First-principles data

With PBEsol, we obtain for a neutral Sc vacancy (site 1 of 5) in Y3Sc5N8 (space group Pm) (32-atom cell) (remark: doubtful) a M_tot per cell of 0.965 μB.
Calculations on Rh replacing Se (RhSe) in beta-InSe (space group P63/mmc) (site fraction 1/16) with TASK (remark: doubtful: the moment doesn't fit the electron count, so bands are partly filled on this k-mesh) yield a M_tot per cell of 0.558 μB and a maximum local spin moment of 0.098 μB.
With mBEEF, we obtain for a neutral Sr vacancy (VSr) in double perovskite Sr2CoNbO6 (space group Fm-3m) (40-atom simulation cell) a M_tot per cell of 18 μB and a maximum local spin moment of 3.124 μB.
Calculations on As replacing Ag (AsAg) in 3R-AgAlO2 (site fraction 1/7) with r2SCAN yield a M_tot per cell of 2 μB.
Calculations on N replacing O (N_O) (3-fold site) in BaHfV2O8 (space group P-3m1) (4.17% N-doped) with r2SCAN yield a M_tot per cell of 1 μB and a maximum local spin moment of 0.616 μB.
With r2SCAN, we obtain for a neutral Hf vacancy (VHf) in CoHfF6 (space group R-3) (32-atom simulation cell) (remark: doubtful: the cell isn't fully relaxed) a M_tot per cell of 14.93 μB and a maximum local spin moment of 2.995 μB.
With LDA, we obtain for a neutral P vacancy (VP) in NaGeP (space group R3m) (48-atom simulation cell) (remark: doubtful) a M_tot per cell of 0.497 μB and a maximum local spin moment of 0.088 μB.
With r2SCAN, we obtain for neutral antisite Ir on the K sublattice (IrK) in K2IrF6 (space group P-3m1) (27-atom simulation cell) a M_tot per cell of 1 μB and a maximum local spin moment of 0.195 μB.